| compound | symmetry | functional | remark | net magnetic moment μ [μ_B/atom] |
|---|---|---|---|---|
| KMg$_5$Pt$_2$ | Immm | r2SCAN+rVV10 | - | 0.00 |
| CuPt$_2$Se$_4$ | Fd-3m | r2SCAN+rVV10 | - | 0.00 |
| α-Ga$_4$GeO$_8$ | - | HSE | - | 0.00 |
| SmMn$_2$Si$_2$ | I4/mmm | r²SCAN | 4f moments left out | 0.00 |
| Ca$_{16}$Bi$_{31}$ScO$_{64}$ | Cm | r2SCAN+rVV10 | - | 0.00 |
| Th$_2$Tl | I4/mcm | GGA-PBEsol | - | 0.00 |
| FeIr$_2$ | Immm | r²SCAN | - | 0.87 |
| Zr5Bi | P-62m | r²SCAN | the magnetic order is undecided | 0.02 |
| V$_5$B$_6$ | Cmmm | r²SCAN | - | 0.00 |
| Ti$_{53}$AlC$_{27}$N$_{27}$ | P1 | r²SCAN | - | 0.00 |
| Ni2HfGa | Fm-3m | r2SCAN+rVV10 | - | 0.00 |
| CsAgO | I4/mmm | r²SCAN | - | 0.00 |
| La$_2$FeC | Immm | r²SCAN | - | 0.00 |
| stannite Cu2CdGeSe4 | I-42m | r²SCAN | - | 0.00 |
| kagome-staircase nickel orthovanadate | - | r²SCAN | the magnetic order is undecided | 0.15 |
| TaFeSi | Pnma | DFT-LDA | - | 0.00 |
| Ta5W2 | R-3m | r2SCAN+rVV10 | - | 0.00 |
| Lu$_2$WO$_6$ | P2/c | HSE | - | 0.00 |
| Tm$_2$NiAs$_2$ | P6$_3$/mmc | r²SCAN | 4f moments left out | 0.00 |
| InAlS$_3$ | P6$_1$ | r²SCAN | - | 0.00 |
| AgGaTeSe | I2$_1$2$_1$2$_1$ | HSE06+D3 | - | 0.00 |
| zabuyelite (Li2CO3) | C2/c | r²SCAN | - | 0.00 |
| Sc$_2$MgHf | P4/mmm | r²SCAN | - | 0.00 |
| Ti$_2$NbC$_2$ | R-3m | r²SCAN | - | 0.14 |